Simulation summary

DFT (r2SCAN) run on MgPdPt4 (space group P21/m) finished: Pd NQCC (absolute value) = 61.7 MHz, highest Pd NQR frequency = 16.5 MHz
DFT (r2SCAN) run on Zr3SnCN (space group P-3m1) finished: ⟨q_Bader⟩(Zr) = 1.69 e, ⟨q_Bader⟩(Sn) = -0.99 e, ⟨q_Bader⟩(C) = -2.11 e, ⟨q_Bader⟩(N) = -1.96 e
DFT (r2SCAN) run on Au3InSb2 (space group I4/mmm) finished: density of states at the Fermi energy including spin-orbit interaction = 0.39 per eV per atom
DFT (r2SCAN) run on YRhGaAl4 (space group P4/mmm) (remark: metallic, and in good metals electrons carry most of the heat) finished: Pugh's ratio B/G = 1.45, longitudinal sound velocity vL = 6.28 km s⁻¹, shear-wave speed cs = 3.76 km s⁻¹, average sound speed v_avg = 4.17 km s⁻¹, θD = 474 K, minimum phonon thermal conductivity = 1.1 W m⁻¹ K⁻¹
DFT (r2SCAN) run on V2GeC (space group P63/mmc) finished: 450 nm reflectance = 45 %, 550 nm reflectance = 50 %, 633 nm reflectance = 56 %, 650 nm reflectance = 55 %
DFT (r2SCAN) run on Cd2BeO3 (space group Cmc21) finished: slope of Eg versus pressure = 9.1 meV/GPa, theoretical hydrostatic deformation potential of the gap (dE_g/dlnV) = -1.25 eV, theoretical direct-gap volume deformation potential aV = -1.90 eV, bulk modulus −V(∂P/∂V) = 138 GPa
hybrid DFT (HSE06) run on Fr2AgCuF6 (space group I4/mmm) finished: theoretical direct gap Eg^dir = 2.02 eV, theoretical band gap including spin-orbit coupling = 1.84 eV
DFT (r2SCAN) run on Sr2Pd4GeP3 (space group P-4m2) finished: CIE L* = 81, CIELAB a* = -6, b* = 25, CIELAB chroma C* = 26